Simulation summary

The neutral molybdenum vacancy in Mo3Zn (space group Pm-3n, No. 223) (simulation box of 32 atoms) was studied in vdW-DF2, where its mean density of states in a window of roughly ±0.4 eV centred on EF equals 0.767 states/eV per atom.

Chlorine substituting for bromine in SrCoO2Br (space group Cmcm, No. 63) (1 out of 6) was studied in LDA, where its mean density of states in a window of roughly ±0.4 eV centred on EF equals 0.646 states/eV per atom, its spin polarization P close to the Fermi level equals -91.23 %, its total magnetic moment per cell equals 11.99 Bohr magnetons and its largest local magnetic moment (spin contribution) equals 1.610 Bohr magnetons.